## SrPtO3 (Pnma)
r2SCAN results
ρ: 8.78 g/cm³
signed distance to the hull of all other phases (positive above): 59 meV atom⁻¹
atomization energy per atom: 4.86 eV/atom

## Ge2TeSe (P63mc)
r²SCAN+rVV10 results
ρ: 5.62 g/cm³
signed distance to the hull of all other phases (positive above): 14 meV atom⁻¹
atomization energy per atom: 3.47 eV/atom

## TiTaVO7 (P213)
r2SCAN results
ρ: 3.86 g/cm³
signed distance to the hull of all other phases (positive above): 42 meV atom⁻¹
atomization energy per atom: 6.66 eV/atom

## Ti3AlB3Sb (P-6m2)
r2SCAN results
ρ: 4.87 g/cm³
atomization energy per atom: 5.59 eV/atom
DOS at EF: 0.296 per eV per atom